Relaxed structures from a DFT study of an O vacancy near the interface of amorphous SiO2 on monolayer MoS2

They can include metastable forms and reference structures, such as a clean host or a free molecule. Learned potentials proposed many of the starting structures, and made any amorphous part.

A reaction's end (H10Mo16O86S32Si41), relaxed in HSE06+D3(BJ):
185
Lattice="12.6898 0 0 0 10.9897 0 0 0 22.2049" pbc="T T T"
S 2.486 2.737 1.607
S 5.654 2.732 1.607
S 8.826 2.726 1.593
S 12.004 2.73 1.591
S 0.905 5.484 1.603
S 4.069 5.479 1.615
S 7.236 5.476 1.606
S 10.416 5.481 1.592
S 2.498 8.227 1.643
S 5.654 8.229 1.614
S 8.828 8.238 1.606
S 11.997 8.222 1.607
S 0.902 10.972 1.608
S 4.068 10.975 1.614
S 7.236 10.972 1.606
S 10.414 10.965 1.595
Mo 0.899 1.817 3.138
Mo 4.071 1.819 3.145
Mo 7.244 1.816 3.139
Mo 10.414 1.813 3.127
Mo 5.654 4.56 3.147
Mo 8.832 4.558 3.129
Mo 12.001 4.567 3.126
Mo 0.893 7.308 3.148
Mo 7.249 7.311 3.138
Mo 10.409 7.31 3.135
Mo 8.825 10.056 3.14
Mo 12.002 10.055 3.138
Mo 2.483 4.564 3.15
Mo 4.079 7.304 3.158
Mo 2.485 10.068 3.158
Mo 5.655 10.062 3.152
S 11.997 2.741 4.648
S 2.48 2.73 4.683
S 5.66 2.729 4.684
S 8.834 2.731 4.668
S 0.886 5.475 4.682
S 4.072 5.471 4.691
S 7.253 5.475 4.674
S 10.412 5.474 4.66
S 2.481 8.226 4.688
S 5.671 8.222 4.681
S 8.827 8.222 4.673
S 11.993 8.223 4.679
S 0.889 10.982 4.685
S 4.071 10.988 4.687
S 7.246 10.979 4.682
S 10.411 10.967 4.657
O 10.694 1.579 7.135
H 4.636 8.515 7.111
H 11.719 6.852 7.205
H 10.612 0.664 7.409
O 4.389 9.351 7.508
O 10.883 4.12 7.7
H 10.021 8.229 7.745
O 0.426 2.673 7.769
O 10.951 6.774 7.774
O 9.452 9.018 7.762
Si 11.489 2.663 8.013
O 6.986 9.778 7.975
Si 5.471 10.091 8.449
O 5.069 0.664 8.465
O 2.943 2.185 8.71
Si 10.786 5.416 8.666
Si 8.198 9.038 8.764
Si 1.381 2.343 9.047
O 9.322 5.477 9.323
O 7.746 7.562 9.276
Si 4.368 1.777 9.392
O 11.272 2.345 9.606
O 5.403 2.992 9.55
O 6.669 5.189 9.639
O 0.763 0.947 9.67
O 11.986 5.335 9.732
Si 7.957 6.109 9.928
O 5.438 9.583 9.981
O 8.553 9.894 10.084
O 1.145 3.506 10.151
O 4.078 5.088 10.194
Si 11.998 1.13 10.392
Si 5.493 4.367 10.387
O 1.697 6.08 10.39
O 10.996 10.854 10.352
O 3.871 7.573 10.495
Si 0.579 4.939 10.626
O 4.089 1.302 10.906
Si 3.201 6.187 10.95
Si 9.509 10.761 11.01
Si 4.498 8.906 11.078
O 8.886 1.269 11.17
O 3.256 9.889 11.428
O 8.063 6.096 11.548
O 12.339 1.484 11.935
O 5.712 4.259 12
O 10.52 5.863 12.05
Si 3.563 0.342 12.067
H 2.372 2.795 12.19
O 0.194 4.995 12.216
O 2.845 3.624 12.261
O 8.991 3.654 12.287
O 5.407 8.736 12.418
Si 8.447 2.142 12.467
Si 9.083 5.267 12.478
O 0.52 10.024 12.479
O 9.597 10.099 12.493
O 6.833 2.113 12.642
O 3.223 6.169 12.569
O 2.208 0.998 12.664
Si 0.643 0.604 12.846
O 12.451 7.565 12.766
Si 11.87 6.064 12.9
O 4.71 0.135 13.198
H 2.66 3.925 13.152
Si 5.928 3.3 13.294
Si 0.592 8.743 13.461
Si 5.696 9.871 13.548
O 7.232 10.327 13.601
O 2.131 8.274 13.688
O 9.016 1.311 13.755
Si 8.799 10.685 13.786
O 8.91 5.619 14.035
Si 2.803 6.832 13.961
O 0.219 0.854 14.371
O 6.908 4.026 14.408
O 11.472 5.906 14.465
O 1.686 5.962 14.778
O 4.15 6.91 14.856
O 0.033 9.261 14.904
O 3.022 3.85 15.033
O 5.348 9.258 14.993
Si 4.352 2.922 15.101
Si 10.002 6.033 15.143
O 9.393 10.061 15.134
Si 0.365 10.721 15.531
O 3.844 1.465 15.595
O 9.499 7.486 15.624
Si 4.788 8.006 15.841
Si 1.992 4.793 15.855
Si 6.868 3.788 16.014
O 1.893 10.748 16.04
O 5.294 3.522 16.311
Si 9.309 8.939 16.286
O 7.71 2.454 16.424
O 0.717 3.918 16.367
O 10.034 5.015 16.394
O 12.087 0.159 16.7
Si 2.875 0.839 16.726
O 5.977 7.439 16.8
O 3.628 8.557 16.819
O 7.488 4.995 16.905
O 7.887 9.16 17.059
O 2.685 5.415 17.177
O 10.53 9.075 17.309
O 9.846 1.272 17.41
O 2.027 1.973 17.492
Si 8.971 4.943 17.61
O 3.754 0.056 17.823
Si 8.54 2.129 17.785
Si 0.835 3.037 17.752
Si 11.334 0.915 17.892
Si 6.707 8.407 17.899
Si 3.882 9.466 18.133
O 12.179 2.267 18.204
O 9.053 3.544 18.408
O 5.473 9.294 18.52
H 6.991 0.732 18.634
O 9.314 6.154 18.591
Si 2.306 5.333 18.763
O 12.674 8.674 18.806
Si 11.151 9.225 18.791
O 7.616 1.409 18.893
O 1.294 4.061 18.918
O 11.23 10.829 19.113
O 1.577 6.673 19.238
O 7.454 7.785 19.186
O 2.723 9.041 19.175
H 4.249 4.468 19.433
Si 1.351 8.233 19.569
O 3.643 5.174 19.655
Si 8.928 7.286 19.679
O 10.104 8.412 19.739
O 1.041 8.503 21.121
O 8.827 6.692 21.167
H 8.06 6.183 21.43
H 1.745 8.403 21.768

A reaction's end (H10Mo16O86S32Si41), relaxed in HSE06+D3(BJ):
185
Lattice="12.6898 0 0 0 10.9897 0 0 0 22.2049" pbc="T T T"
S 0.774 0.038 1.438
S 3.947 0.031 1.423
S 7.123 0.03 1.423
S 10.299 0.025 1.425
S 2.362 2.782 1.428
S 5.541 2.776 1.427
S 8.716 2.771 1.427
S 11.886 2.777 1.428
S 0.781 5.524 1.432
S 3.95 5.518 1.43
S 7.125 5.513 1.431
S 10.307 5.519 1.433
S 2.372 8.265 1.448
S 5.539 8.269 1.425
S 8.718 8.276 1.425
S 11.879 8.267 1.431
Mo 0.782 1.864 2.97
Mo 3.952 1.864 2.959
Mo 7.127 1.859 2.964
Mo 10.299 1.856 2.965
Mo 2.367 4.608 2.972
Mo 5.537 4.604 2.967
Mo 8.718 4.601 2.965
Mo 11.886 4.609 2.967
Mo 3.956 7.347 2.967
Mo 0.776 7.353 2.969
Mo 7.136 7.352 2.955
Mo 10.296 7.352 2.966
Mo 2.365 10.109 2.969
Mo 5.536 10.108 2.959
Mo 8.707 10.099 2.96
Mo 11.882 10.101 2.967
S 0.778 0.031 4.508
S 3.949 0.042 4.493
S 7.122 0.028 4.5
S 10.286 0.02 4.49
S 2.37 2.775 4.506
S 5.539 2.772 4.502
S 8.715 2.77 4.504
S 11.885 2.783 4.491
S 0.777 5.524 4.51
S 3.955 5.519 4.507
S 7.131 5.521 4.497
S 10.295 5.519 4.501
S 2.368 8.272 4.503
S 5.55 8.264 4.479
S 8.708 8.268 4.499
S 11.88 8.269 4.505
H 5.058 8.953 6.598
O 11.256 1.284 7.055
H 11.933 6.572 7.132
O 4.77 9.654 7.189
H 10.895 0.461 7.39
H 10.308 8.299 7.624
O 11.06 3.853 7.666
O 11.152 6.54 7.689
O 9.784 9.111 7.688
O 0.725 2.656 7.891
Si 11.791 2.456 8.014
O 7.3 9.858 8.025
Si 5.74 10.097 8.39
Si 10.924 5.187 8.574
O 5.395 0.651 8.716
Si 8.535 9.067 8.712
O 3.182 2.133 8.82
O 9.417 5.273 9.135
O 8.139 7.555 9.104
Si 1.634 2.298 9.191
O 5.543 3.166 9.359
O 6.701 5.426 9.376
Si 4.641 1.846 9.467
O 11.521 2.089 9.585
O 12.057 5.083 9.722
Si 8.136 6.079 9.72
O 5.48 9.211 9.713
O 1.079 0.864 9.774
O 8.9 9.814 10.093
Si 5.623 4.542 10.192
O 1.368 3.431 10.341
O 4.155 5.194 10.262
O 1.721 6.016 10.422
Si 12.291 0.958 10.457
O 11.402 10.595 10.461
Si 0.64 4.844 10.678
O 3.678 7.667 10.8
Si 4.576 8.954 11.001
Si 9.882 10.62 11.047
O 9.45 1.196 11.095
O 4.464 1.574 11.058
Si 3.184 6.181 11.079
O 3.539 10.171 11.247
O 8.22 5.976 11.331
O 6.026 4.355 11.746
O 12.563 1.375 12.004
O 10.641 6.054 11.954
Si 3.831 0.517 12.093
O 7.259 2.132 12.102
O 9.418 3.646 12.15
Si 8.863 2.128 12.275
O 0.229 5.003 12.255
Si 9.276 5.266 12.311
O 5.568 8.829 12.276
O 0.965 10.03 12.632
O 9.782 10.03 12.556
O 2.473 1.174 12.697
O 3.125 5.919 12.684
Si 6.258 3.18 12.822
O 12.589 7.641 12.788
Si 0.955 0.63 12.942
Si 11.954 6.16 12.878
H 5.037 2.553 13.249
O 4.831 0.119 13.307
Si 5.842 9.843 13.51
O 7.35 10.376 13.525
Si 0.76 8.742 13.587
O 9.181 1.319 13.663
H 2.928 2.658 13.766
Si 8.914 10.698 13.768
O 8.956 5.572 13.854
O 2.191 8.064 13.917
O 7.009 3.75 14.146
Si 2.811 6.576 14.129
O 3.23 3.377 14.33
O 11.475 5.997 14.42
O 0.554 0.884 14.473
O 5.545 9.061 14.877
O 0.069 9.329 14.946
O 1.74 5.72 15.014
Si 9.963 6.042 15.023
O 4.191 6.76 14.961
O 9.369 10.082 15.17
O 9.366 7.472 15.475
Si 0.259 10.788 15.645
Si 6.877 3.565 15.74
Si 3.78 3.083 15.814
Si 4.84 7.96 15.823
O 5.338 3.297 16.055
Si 9.265 8.885 16.245
O 3.397 1.584 16.254
O 7.711 2.275 16.27
O 9.995 5.011 16.262
Si 1.69 4.971 16.446
O 11.7 0.338 16.477
O 7.433 4.844 16.579
O 1.529 10.749 16.63
O 0.552 3.814 16.678
O 3.099 4.214 16.744
O 3.7 8.723 16.685
O 5.948 7.396 16.876
O 7.883 9.097 17.091
O 10.552 8.905 17.206
Si 2.506 0.821 17.352
Si 8.85 4.882 17.397
O 9.511 1.014 17.683
O 1.568 6.015 17.674
Si 8.322 2.081 17.766
Si 11.088 0.82 17.894
Si 6.678 8.391 17.946
Si 0.486 3.018 18.121
O 1.672 1.906 18.202
O 8.937 3.51 18.24
Si 3.821 9.344 18.181
O 11.79 2.216 18.323
O 3.477 10.924 18.278
O 9.075 6.128 18.371
O 5.43 9.28 18.537
H 6.662 0.876 18.713
O 12.655 8.471 18.75
Si 11.145 9.043 18.7
O 7.194 1.662 18.841
H 3.689 4.533 19.032
O 11.252 10.64 19.009
O 2.739 8.558 19.092
Si 1.689 5.461 19.216
O 0.727 4.134 19.278
O 7.394 7.798 19.265
O 3.205 5.094 19.641
Si 8.863 7.169 19.588
O 10.087 8.241 19.642
Si 1.256 8.253 19.718
O 1.232 6.684 20.159
O 8.849 6.454 21.025
O 0.995 9.245 20.96
H 8.07 5.969 21.305
H 1.664 9.272 21.647
